Calculations on the Si-N bond-breaking reaction in wet etching of silicon nitride (modeled as a Si(NH2)F2-N(SiH3)2 cluster) by aqueous HF2⁻ with NH4⁺ (associative route in 1 M pre-associated etchant with 3 extra explicit solvent waters) with PBE0-D3(BJ)/SMD//B3LYP-D4 (remark: this method missed its lab check; the change with temperature is unreliable; probably overstates the barrier, as another protonated group would leave first; ωB97M-V's Si-N barriers are far below those from measured etch rates) yield a log10 of the Eyring rate per bond in s⁻¹ (80 °C, 1 mol/L of preassociated etchant) of 5.6.

Calculations on the aqueous cleavage of the Hf-O bond of Hf(OH)3-OY(OH)2(H2O) (a cluster model of doped or mixed HfO2) by H2O2 (keeping its O-O bond) (3 further explicit waters, etchant at 1 mol/L, a path on which the metal first binds the new group) with ωB97M-V/C-PCM//B3LYP-D4 (remark: this method missed its lab check; the change with temperature is unreliable; the metal has fewer neighbors than in many solids, so may react far more easily than its film; the metal may hold too few waters; ωB97M-V's barriers on metals are below measured ones; forms with a further bridge, which can be much lower, were left out) yield a log10 of the Eyring rate per bond in s⁻¹ (80 °C, 1 mol/L of etchant) of 2.9.